HSE12s predicts that AsCrS2 (C2/m) has a net magnetization of 0.0 μ_B/atom.
DFT-LDA predicts that F6IrO2P (Cmmm) has a net magnetization of 0.2 μ_B/atom.
r²SCAN+D4 gives BaSb (P6_3/mmc) a volume per atom of 44 Å3/atom.
GGA-PBEsol predicts that PSiZr3 (Cmcm) has a unit cell dimension a of 3.698 Å, a b-axis lattice constant of 11.19 Å, a unit cell dimension c of 9.278 Å, a crystallographic density Dx of 5.759 g/cm3 and an avg. NN distance rNN of 2.533 Å.
r²SCAN gives C2SiZr (P3m1) (-0.75% biaxial strain in the (0001) plane) a perpendicular strain ε⊥ along the (0001) normal of 0.538 %.
GGA-PBEsol predicts that Al4CuIr2Ni (Amm2) has a formation energy from the elements of -0.7 eV atom⁻¹.
PET-OMat-S (machine-learned potential) predicts that NbAu3Zn2 (P4/mmm) has a formation energy from the elements of -0.2 eV atom⁻¹.
SCAN+rVV10 predicts that Hg2SbZr (I-4m2) (-0.8% biaxial strain in the (001) plane) has a volume per atom of 22 Å3/atom.
HSE predicts that Pb5S2Se2Te (C2/m) (-0.75% uniaxial strain along [010]) has a unit cell dimension a of 13.74 Å, a b-axis lattice constant of 6.157 Å, a unit cell dimension c of 9.722 Å, a crystallographic density Dx of 7.893 g/cm3, an avg. NN distance rNN of 2.974 Å and a shortest S–neighbor distance in the first coordination shell of 2.907 Å.
HSE gives LiRhSiZr (F-43m) a bulk modulus of 160 GPa.
GGA-PBEsol predicts that CdPb4Se5 (I4/mmm) (+1% biaxial strain in the (110) plane) has an energy difference ΔE with respect to the unstrained lattice of 2.327 meV atom⁻¹ and a mean in-plane stress σ∥ (positive = tensile) of 1.320 GPa.
GGA-PBEsol predicts that Mn2O3 (manganese(III) oxide) (R-3) (-3% biaxial strain in the (0001) plane, other dimensions held) (remark: doubtful: two programs disagree under PBEsol) has an energy difference ΔE with respect to the unstrained lattice of 6.087 meV atom⁻¹.
WC predicts that CaCl6Li2Pb (R3) has a computed band-gap energy of 4.1 eV.
GGA-PBEsol predicts that NaSbO2 (sodium antimonite) (C2/c) has a crystallographic density Dx of 4.859 g/cm3, an avg. NN distance rNN of 2.072 Å, a unit cell dimension a of 7.457 Å, a b-axis lattice constant of 7.420 Å, a unit cell dimension c of 5.574 Å and an angle β between the conventional lattice vectors a and c of 128.4 degrees.
r²SCAN predicts that FeB2 (iron diboride) (Pmmn) has a crystallographic density Dx of 5.657 g/cm3, an avg. NN distance rNN of 1.876 Å, a unit cell dimension a of 2.767 Å, a b-axis lattice constant of 4.392 Å, a unit cell dimension c of 3.742 Å and an average Fe-site bond length (8 nearest neighbors) of 2.060 Å.
EAM (force field) gives CuFe2Zr3 (Cmmm) (-1% biaxial strain in the (001) plane) a volume per atom of 16 Å3/atom.